First-principles data

* ZrH3Cl + SiH4 → ZrH4 + SiH3Cl (gas-phase ligand exchange): ωB97X-D3(BJ) reaction entropy at 298 K and 1 bar -1.3 J/(mol K), zero-point contribution to the reaction enthalpy -3.2 kJ/mol
* the gas-phase insertion CuI + SiF2 → Cu(SiF2I): ωB97X-D3(BJ) (remark: a species has a lower, rearranged form) reaction entropy at 298 K and 1 bar -147.1 J/(mol K), zero-point contribution to the reaction enthalpy 6.5 kJ/mol